Computed values

When boron diffusing interstitially in nickel monosilicide (NiSi) (space group Pnma) (direction of minimum diffusion coefficient: [010]) is calculated with r2SCAN+rVV10 + harmonic transition-state theory on rescaled r2SCAN geometries and vibrations (remark: not checked against measurements; a lower path may have been missed; most of the impurity would be trapped at vacancies, so a measured diffusivity would be lower), the log₁₀ D (D in m²/s) at 100 °C is -27.8, the log₁₀ D (D in m²/s) at 400 °C is -18.4, the log₁₀ D (D in m²/s) at 800 °C is -14.0, the effective activation energy of diffusivity, −k_B d(ln D)/d(1/T), at 400 °C is 1.56 eV and the base-10 logarithm of the Arrhenius prefactor for diffusion in m²/s at 400 °C is -6.7.

We ran r2SCAN+rVV10 + harmonic transition-state theory on rescaled r2SCAN geometries and vibrations on fluorine diffusing interstitially in dinickel silicide (Ni2Si) (space group Pnma) (∥ [010], fastest axis) (remark: not checked against measurements; most of the impurity would be trapped at vacancies, so a measured diffusivity would be lower) and found that its log₁₀ D (D in m²/s) at 100 °C is -11.9, its log₁₀ D (D in m²/s) at 400 °C is -9.7, its log₁₀ D (D in m²/s) at 800 °C is -8.7, its effective activation energy of diffusivity, −k_B d(ln D)/d(1/T), at 400 °C is 0.36 eV and its base-10 logarithm of the Arrhenius prefactor for diffusion in m²/s at 400 °C is -7.0.

When boron diffusing interstitially in nickel monoaluminide (NiAl) (space group Pm-3m) is calculated with r2SCAN + harmonic transition-state theory (remark: not checked against measurements; one hop wasn't confirmed by a DFT saddle, so a barrier may be higher; a lower path may have been missed; most of the impurity would be trapped at vacancies, so a measured diffusivity would be lower), the log₁₀ D (D in m²/s) at 100 °C is -10.3, the log₁₀ D (D in m²/s) at 400 °C is -8.9, the log₁₀ D (D in m²/s) at 800 °C is -8.3, the effective activation energy of diffusivity, −k_B d(ln D)/d(1/T), at 400 °C is 0.23 eV and the base-10 logarithm of the Arrhenius prefactor for diffusion in m²/s at 400 °C is -7.2.

When chlorine diffusing interstitially in OsAl (space group Pm-3m) is calculated with PBEsol + harmonic transition-state theory on rescaled r2SCAN geometries and vibrations (remark: not checked against measurements; the small cell strains the saddle, raising its energy; the barrier differs much at the rougher settings that chose the path; most of the impurity would be trapped at vacancies, so a measured diffusivity would be lower), the log₁₀ D (D in m²/s) at 100 °C is -19.9, the log₁₀ D (D in m²/s) at 400 °C is -13.8, the log₁₀ D (D in m²/s) at 800 °C is -11.1, the effective activation energy of diffusivity, −k_B d(ln D)/d(1/T), at 400 °C is 1.00 eV and the base-10 logarithm of the Arrhenius prefactor for diffusion in m²/s at 400 °C is -6.4.

We ran r2SCAN+rVV10 + harmonic transition-state theory on rescaled r2SCAN geometries and vibrations on hydrogen diffusing interstitially in rhodium monosilicide (RhSi) (space group Pnma) (along the slowest axis, only weakly anisotropic, without tunneling correction) (remark: not checked against measurements) and found that its log₁₀ D (D in m²/s) at 100 °C is -12.7, its log₁₀ D (D in m²/s) at 400 °C is -9.7, its log₁₀ D (D in m²/s) at 800 °C is -8.5, its effective activation energy of diffusivity, −k_B d(ln D)/d(1/T), at 400 °C is 0.47 eV and its base-10 logarithm of the Arrhenius prefactor for diffusion in m²/s at 400 °C is -6.2.

When hydrogen diffusing interstitially in vanadium metal (V) (space group Im-3m) (ignoring quantum-mechanical tunneling) is calculated with PBEsol + harmonic transition-state theory on rescaled r2SCAN geometries and vibrations (remark: the same calculation in r2SCAN missed its lab check on activation energies; run without spin, though r2SCAN would give the crystal moments; rough, as the barrier is comparable to kT), the log₁₀ D (D in m²/s) at 100 °C is -7.8, the log₁₀ D (D in m²/s) at 400 °C is -7.3, the log₁₀ D (D in m²/s) at 800 °C is -7.1, the effective activation energy of diffusivity, −k_B d(ln D)/d(1/T), at 400 °C is 0.08 eV and the base-10 logarithm of the Arrhenius prefactor for diffusion in m²/s at 400 °C is -6.7.

When an added nitrogen atom in amorphous WSi2 (averaged over cells, tunneling neglected) is calculated with RPBE + harmonic transition-state theory on rescaled r2SCAN geometries and vibrations (remark: not checked against measurements; for H in metallic glasses such barriers are mostly above the measured ones; a learned potential made the glass; may be off by several orders of magnitude), the log₁₀(D/m² s⁻¹) at 25 °C is -39.2, the log₁₀(D/m² s⁻¹) at 100 °C is -32.6 and the log₁₀(D/m² s⁻¹) at 400 °C is -21.1.

We ran RPBE + harmonic transition-state theory on rescaled r2SCAN geometries and vibrations on oxygen diffusing interstitially in ruthenium metal (Ru) (space group P6_3/mmc) (∥ [001], fastest axis) (remark: the same calculation in r2SCAN missed its lab check on diffusivities; reaching this path from the most stable site may cost more) and found that its log₁₀ D (D in m²/s) at 100 °C is -19.8, its log₁₀ D (D in m²/s) at 400 °C is -13.9, its log₁₀ D (D in m²/s) at 800 °C is -11.1, its effective activation energy of diffusivity, −k_B d(ln D)/d(1/T), at 400 °C is 0.99 eV and its base-10 logarithm of the Arrhenius prefactor for diffusion in m²/s at 400 °C is -6.5.

We ran RPBE + harmonic transition-state theory on rescaled r2SCAN geometries and vibrations on oxygen diffusing interstitially in titanium monoaluminide (TiAl) (space group P4/mmm) (direction of lowest diffusivity, approximately isotropic) (remark: not checked against measurements; run without spin, though r2SCAN would give the crystal moments; a lower path may have been missed; reaching this path from the most stable site may cost more) and found that its log₁₀ D (D in m²/s) at 100 °C is -22.0, its log₁₀ D (D in m²/s) at 400 °C is -14.8, its log₁₀ D (D in m²/s) at 800 °C is -11.5, its effective activation energy of diffusivity, −k_B d(ln D)/d(1/T), at 400 °C is 1.18 eV and its base-10 logarithm of the Arrhenius prefactor for diffusion in m²/s at 400 °C is -6.0.

When hydrogen diffusing interstitially in elemental iron (Fe) (space group Im-3m) (FM order, excluding tunneling contributions) is calculated with PBEsol + harmonic transition-state theory on rescaled RPBE geometries and vibrations (remark: the same calculation in RPBE missed its lab check on activation energies; rough, as the barrier is comparable to kT), the log₁₀ D (D in m²/s) at 100 °C is -7.8, the log₁₀ D (D in m²/s) at 400 °C is -7.4, the log₁₀ D (D in m²/s) at 800 °C is -7.2, the effective activation energy of diffusivity, −k_B d(ln D)/d(1/T), at 400 °C is 0.08 eV and the base-10 logarithm of the Arrhenius prefactor for diffusion in m²/s at 400 °C is -6.8.

When F migration by the interstitial mechanism in Co (space group Fm-3m) (ferromagnetic) is calculated with r2SCAN + harmonic transition-state theory on rescaled RPBE geometries and vibrations (remark: not checked against measurements; this functional tends to overestimate metals' moments; most of the impurity would be trapped at vacancies, so a measured diffusivity would be lower), the log₁₀ D (D in m²/s) at 100 °C is -18.3, the log₁₀ D (D in m²/s) at 400 °C is -13.0, the log₁₀ D (D in m²/s) at 800 °C is -10.6, the effective activation energy of diffusivity, −k_B d(ln D)/d(1/T), at 400 °C is 0.88 eV and the base-10 logarithm of the Arrhenius prefactor for diffusion in m²/s at 400 °C is -6.4.

We ran r2SCAN + harmonic transition-state theory on F migration by the interstitial mechanism in NbAl3 (space group I4/mmm) (in the slowest direction, along [001]) (remark: not checked against measurements; a lower path may have been missed; the barrier differs much at the rougher settings that chose the path) and found that its log₁₀ D (D in m²/s) at 100 °C is -22.5, its log₁₀ D (D in m²/s) at 400 °C is -15.3, its log₁₀ D (D in m²/s) at 800 °C is -12.0, its effective activation energy of diffusivity, −k_B d(ln D)/d(1/T), at 400 °C is 1.19 eV and its base-10 logarithm of the Arrhenius prefactor for diffusion in m²/s at 400 °C is -6.4.

We ran r2SCAN+rVV10 + harmonic transition-state theory on rescaled r2SCAN geometries and vibrations on oxygen diffusing interstitially in pentatitanium trisilicide (Ti5Si3) (space group P6_3/mcm) (along the slowest direction, in the (001) plane) (remark: not checked against measurements) and found that its log₁₀ D (D in m²/s) at 100 °C is -71.3, its log₁₀ D (D in m²/s) at 400 °C is -42.0, its log₁₀ D (D in m²/s) at 800 °C is -28.4, its effective activation energy of diffusivity, −k_B d(ln D)/d(1/T), at 400 °C is 4.87 eV and its base-10 logarithm of the Arrhenius prefactor for diffusion in m²/s at 400 °C is -5.5.

We ran RPBE + harmonic transition-state theory on rescaled r2SCAN geometries and vibrations on carbon diffusing interstitially in titanium monosilicide (TiSi) (space group Pnma) (∥ [010], fastest axis) (remark: not checked against measurements; reaching this path from the most stable site may cost more) and found that its log₁₀ D (D in m²/s) at 100 °C is -25.8, its log₁₀ D (D in m²/s) at 400 °C is -17.3, its log₁₀ D (D in m²/s) at 800 °C is -13.3, its effective activation energy of diffusivity, −k_B d(ln D)/d(1/T), at 400 °C is 1.42 eV and its base-10 logarithm of the Arrhenius prefactor for diffusion in m²/s at 400 °C is -6.7.

When fluorine diffusing interstitially in platinum dialuminide (PtAl2) (space group Fm-3m) is calculated with RPBE + harmonic transition-state theory on rescaled r2SCAN geometries and vibrations (remark: not checked against measurements; a lower, broken-up form of the interstitial isn't counted; one hop wasn't confirmed by a DFT saddle, so a barrier may be higher; in at least one functional the barrier is too small to resolve), the log₁₀ D (D in m²/s) at 100 °C is -8.9, the log₁₀ D (D in m²/s) at 400 °C is -8.2, the log₁₀ D (D in m²/s) at 800 °C is -7.8, the effective activation energy of diffusivity, −k_B d(ln D)/d(1/T), at 400 °C is 0.11 eV and the base-10 logarithm of the Arrhenius prefactor for diffusion in m²/s at 400 °C is -7.3.

When O migration by the interstitial mechanism in Ag (space group Fm-3m) is calculated with r2SCAN + harmonic transition-state theory (remark: this method missed its lab check on diffusivities), the log₁₀ D (D in m²/s) at 100 °C is -13.3, the log₁₀ D (D in m²/s) at 400 °C is -10.2, the log₁₀ D (D in m²/s) at 800 °C is -8.7, the effective activation energy of diffusivity, −k_B d(ln D)/d(1/T), at 400 °C is 0.51 eV and the base-10 logarithm of the Arrhenius prefactor for diffusion in m²/s at 400 °C is -6.3.

When carbon diffusing interstitially in rhodium aluminide (RhAl) (space group Pm-3m) is calculated with r2SCAN+rVV10 + harmonic transition-state theory on rescaled r2SCAN geometries and vibrations (remark: not checked against measurements), the log₁₀ D (D in m²/s) at 100 °C is -12.2, the log₁₀ D (D in m²/s) at 400 °C is -9.6, the log₁₀ D (D in m²/s) at 800 °C is -8.4, the effective activation energy of diffusivity, −k_B d(ln D)/d(1/T), at 400 °C is 0.44 eV and the base-10 logarithm of the Arrhenius prefactor for diffusion in m²/s at 400 °C is -6.3.

We ran r2SCAN + harmonic transition-state theory on an added hydrogen atom in amorphous Ta36Si14N50 (averaged over cells, tunneling neglected) (remark: not checked against measurements; a cell of the glass isn't fully settled; for H in metallic glasses such barriers are mostly above the measured ones; a learned potential made the glass; may be off by several orders of magnitude) and found that its log₁₀(D/m² s⁻¹) at 25 °C is -35.7, its log₁₀(D/m² s⁻¹) at 100 °C is -29.8 and its log₁₀(D/m² s⁻¹) at 400 °C is -19.3.

When an added chlorine atom in amorphous Ta36Si14N50 (averaged over cells, tunneling neglected) is calculated with RPBE + harmonic transition-state theory on rescaled r2SCAN geometries and vibrations (remark: not checked against measurements; a most stable site has a host atom moved to another place, and a lower one may have been missed; the glass itself settled at a site, which makes this unsure; leaves out a cell with no converged saddle; for H in metallic glasses such barriers are mostly above the measured ones; a learned potential made the glass; may be off by several orders of magnitude), the log₁₀(D/m² s⁻¹) at 25 °C is -73.6, the log₁₀(D/m² s⁻¹) at 100 °C is -60.2 and the log₁₀(D/m² s⁻¹) at 400 °C is -36.5.

When helium diffusing interstitially in copper dialuminide (CuAl2) (space group I4/mcm) (along the slowest direction, in the (001) plane) is calculated with RPBE + harmonic transition-state theory on rescaled r2SCAN geometries and vibrations (remark: not checked against measurements; most of the impurity would be trapped at vacancies, so a measured diffusivity would be lower), the log₁₀ D (D in m²/s) at 100 °C is -19.6, the log₁₀ D (D in m²/s) at 400 °C is -13.6, the log₁₀ D (D in m²/s) at 800 °C is -10.8, the effective activation energy of diffusivity, −k_B d(ln D)/d(1/T), at 400 °C is 1.00 eV and the base-10 logarithm of the Arrhenius prefactor for diffusion in m²/s at 400 °C is -6.1.

When fluorine diffusing interstitially in purple gold (AuAl2) (space group Fm-3m) is calculated with RPBE + harmonic transition-state theory on rescaled r2SCAN geometries and vibrations (remark: not checked against measurements; the barrier differs much at the rougher settings that chose the path; in at least one functional the barrier is too small to resolve), the log₁₀ D (D in m²/s) at 100 °C is -7.5, the log₁₀ D (D in m²/s) at 400 °C is -7.3, the log₁₀ D (D in m²/s) at 800 °C is -7.2, the effective activation energy of diffusivity, −k_B d(ln D)/d(1/T), at 400 °C is 0.03 eV and the base-10 logarithm of the Arrhenius prefactor for diffusion in m²/s at 400 °C is -7.0.

When oxygen diffusing interstitially in titanium disilicide (TiSi2) (space group Cmcm) (∥ [001], fastest axis) is calculated with r2SCAN + harmonic transition-state theory (remark: not checked against measurements; most of the impurity would be trapped at vacancies, so a measured diffusivity would be lower; reaching this path from the most stable site may cost more), the log₁₀ D (D in m²/s) at 100 °C is -15.7, the log₁₀ D (D in m²/s) at 400 °C is -11.5, the log₁₀ D (D in m²/s) at 800 °C is -9.6, the effective activation energy of diffusivity, −k_B d(ln D)/d(1/T), at 400 °C is 0.69 eV and the base-10 logarithm of the Arrhenius prefactor for diffusion in m²/s at 400 °C is -6.3.

When fluorine diffusing interstitially in ruthenium monosilicide (RuSi) (space group Pm-3m) is calculated with r2SCAN+rVV10 + harmonic transition-state theory on rescaled r2SCAN geometries and vibrations (remark: not checked against measurements; most of the impurity would be trapped at vacancies, so a measured diffusivity would be lower), the log₁₀ D (D in m²/s) at 100 °C is -16.5, the log₁₀ D (D in m²/s) at 400 °C is -12.1, the log₁₀ D (D in m²/s) at 800 °C is -10.1, the effective activation energy of diffusivity, −k_B d(ln D)/d(1/T), at 400 °C is 0.73 eV and the base-10 logarithm of the Arrhenius prefactor for diffusion in m²/s at 400 °C is -6.7.

When oxygen diffusing interstitially in hafnium mononitride (HfN) (space group Fm-3m) is calculated with PBEsol + harmonic transition-state theory on rescaled r2SCAN geometries and vibrations (remark: not checked against measurements; most of the impurity would be trapped at vacancies, so a measured diffusivity would be lower), the log₁₀ D (D in m²/s) at 100 °C is -39.0, the log₁₀ D (D in m²/s) at 400 °C is -24.2, the log₁₀ D (D in m²/s) at 800 °C is -17.3, the effective activation energy of diffusivity, −k_B d(ln D)/d(1/T), at 400 °C is 2.47 eV and the base-10 logarithm of the Arrhenius prefactor for diffusion in m²/s at 400 °C is -5.7.